Simulation summary

crystal	space group	theory	remark	net magnetic moment μ [μB/atom]	observed
BaNiSb2	Cccm	GGA-PBE	-	0.0	-
Ti3SnB4	P-6m2	r²SCAN	-	0.0	-
orthorhombic Co₂Pt	Cmcm	r²SCAN	-	1.4	-
orthorhombic TlAgSe	Pnma	vdW-DF-cx	-	0.0	-
BaGe2Te2	P-3m1	r2SCAN+rVV10	-	0.0	-
monoclinic Pd₃Se₄Cl₂	C2/m	optB86b-vdW	-	0.0	-
rhombohedral platinous bromide (PtBr₂)	R3̄m	HSE06+D3	-	0.0	-
Rb2BaAs2	R3m	HSE	-	0.0	-
tetragonal SrNb₄O₆	P4/mmm	r²SCAN	-	0.0	-
monoclinic MnReI₂Cl₄	C2	r2SCAN+U	-	0.0	-
B2 IrGa	-	GGA-PBE	-	0.0	-
B1 baria	-	r²SCAN	-	0.0	-
FeAs3O6	R3c	r2SCAN+U	the magnetic order is undecided	0.0	-
monoclinic Fe₂Rh₃O₈	C2/m	r2SCAN+U	-	0.0	-
monoclinic HgAlCrF₅	C2/c	r2SCAN+U	-	0.0	-
half-Heusler TaPtGa	-	GGA-PBE	-	0.0	-
MgVNi2Sb2	I-42d	GGA-PBE	-	0.0	-
orthorhombic NaLiSn₂S₅	Ama2	r²SCAN	-	0.0	-
FeVO4	Cmcm	r2SCAN+U	-	0.0	-
triclinic Ag₂NiF₈	P1̄	r2SCAN+U	-	0.0	-
AlHS2	Cmc21	r2SCAN+rVV10	-	0.0	-
K2CrS2	Cmc21	GGA-PBE	-	0.0	-
CaMgNiH4	P213	r²SCAN	-	0.0	-
YTiSi	Pnma	GGA-PBE	-	0.4	-
orthorhombic BiAl₄Se₅	Pmm2	r2SCAN+rVV10	-	0.0	-
cubic VCoSb	F4̄3m	GGA-PBE	-	0.3	saturation moment per atom 0.06 μB (C1b, annealed at 850 C, weak itinerant ferromagnet, static magnetization)
orthorhombic mercury(II) telluride (HgTe)	Cmcm	r2SCAN+D4	-	0.0	-
hexagonal SrAgPb	P6₃/mmc	r²SCAN	-	0.0	-
monoclinic AgHg₂GaO₄	P2/m	r²SCAN	-	0.0	-
trigonal Lu₄O₅Se	P3̄m1	r2SCAN+rVV10	-	0.0	-
orthorhombic YRhSn₂	Cmcm	r²SCAN	-	0.0	-
Cs2Tl3Zn2F9	I4/mmm	r2SCAN+rVV10	-	0.0	-